Computed values

When a Pd atom occupying a Zn lattice site in ordered Mg<sub>0.5</sub>Zn<sub>0.5</sub>O (Pmc2<sub>1</sub>, No. 26) (ordered alloy) is calculated with r2SCAN meta-GGA (remark: the spin is unsure), the unpaired electrons (charge +2) is 2, the unpaired electrons (charge +1) is 3, the unpaired electrons (charge 0) is 2, the unpaired electrons (charge -1) is 1, the local moment on the Pd atom (charge +2, in its PAW sphere) is 0.92 μB and the local moment on the Pd atom (charge +1, in its PAW sphere) is 1.58 μB. We ran r2SCAN on HSE06 geometries on Be on Si's site in 4H-SiC (P63mc) (4H polytype, charge 0, spin 1, on the hexagonal site of Si, about Cs symmetry, nucleus: Be with 3 C at 1.77 to 2.06 Å, part of the defect, 2.06 Å from the atom with the most spin) and found that its isotropic ⁹Be hyperfine coupling a is 4.29 MHz, its axial ⁹Be hyperfine coupling b (A∥ = a + 2b) is 0.69 MHz, its quadrupole coupling eQVzz/h of ⁹Be is -1.22 MHz and its net spin on the atom (in its Voronoi cell) is 0.100 electrons. When reacted SiMe3Cl (split into C3H9FSi (with F from the slab, with no bond to the surface) and Cl (on Ga)) on GaN(10-10), with one F on each top Ga and one H on each top N (coverage 1.01 per nm²) is calculated with r2SCAN on r2SCAN+rVV10 geometries (remark: other products may be lower), the shift of the vacuum level by the adsorbate (relative to the adsorbate-free surface) is -0.83 eV. We ran r2SCAN meta-GGA on an In atom (with a share of the trapped electrons; neighbours O at 2.15, 2.18, 2.20 and 2.47 Å; nearest metal Ga at 2.70 Å; 2.86 Å from the defect) at interstitial H (charge -1; as a hydroxyl; nearest metals Ga at 2.3 Å, Ga at 2.5 Å, In at 2.6 Å, Ga at 2.6 Å and In at 2.9 Å) in a-In-Ga-O (cation ratio In:Ga = 1:1) (remark: a learned potential made the glass; metals trap two of the electrons, and in HSE06 such forms are almost never as stable as charge +1; includes a lasting rearrangement of the glass) and found that its gain of s electrons in the atom's sphere (relative to the same atom without the defect) is 0.12. When a Na atom occupying an Al lattice site in Al1 N1 (charge +2, spin 1, about C3v symmetry, nucleus: Al with 4 N at 1.89 Å, 6.08 Å from the atom with the most spin) is calculated with HSE06 hybrid DFT (remark: the ground state is unsure; may be spin-contaminated; the isotropic part lacks core polarization), the isotropic ²⁷Al hyperfine coupling a is -4.90 MHz and the axial ²⁷Al hyperfine coupling b (A∥ = a + 2b) is -0.13 MHz. When the band of the Hf-O stretch of O bonded to three Hf (mixed with the antisymmetric Hf-O stretch of O bonded to three Hf; the lower in wavenumber of 2 such; one mode per cell) at the reacting site after the step O-H* + O-HfCl3* → (O)2HfCl2* + HCl (earlier: HfCl4 binds at O-H and loses Cl as HCl; one surface proton had also moved) on hydroxylated m-HfO<sub>2</sub>(001) (7.6 μ-OH per nm²) (slab model with a cell area of 1.1 nm²) is calculated with DFT (PBEsol) (remark: such values missed their lab check in r2SCAN+rVV10; the product may have lower forms; less sure, as it couples to atoms that were held), the harmonic wavenumber is 397 cm-1. We ran DFT (PBEsol) on diffusion of boron atoms along the Σ9 coincidence-site-lattice symmetric tilt boundary (114)[1-10] in fcc rhodium (remark: the same calculation in r2SCAN missed its lab check) and found that its energy of the substitutional B above the most stable state of B there is 1.11 eV and its energy of the interstitial B above the most stable state of B there is 0.00 eV. We ran LAK with a full core hole on r2SCAN geometries on an O atom (neighbours Ga at 1.85 Å (which has 4 O), Ga at 1.93 Å (5 O), Zn at 2.12 Å (4 O), In at 2.25 Å (6 O); 3.6 Å from the defect) at an O vacancy (charge 0; the missing O was bonded to 2 In and 1 Ga; nearest metals In at 1.7 Å, In at 1.8 Å, Ga at 2.2 Å, Ga at 2.9 Å and In at 3.4 Å) in underdense amorphous InGaZnO<sub>4</sub> of density 5.24 g/cm³ (broadened by 1 eV, energy scale aligned to the experimental peak of ZnO) (remark: such values missed their lab check; a learned potential made the glass) and found that its onset of the O K-edge absorption (where the cross-section reaches 0.25 Mb) is 532.19 eV, its centroid of the O K-edge absorption (over 528 to 548 eV) is 538.78 eV, its peak energy of the O K-edge absorption (1st of 3 peaks) is 533.8 eV, its peak energy of the O K-edge absorption (2nd of 3 peaks) is 537.9 eV and its peak energy of the O K-edge absorption (3rd of 3 peaks) is 540.6 eV.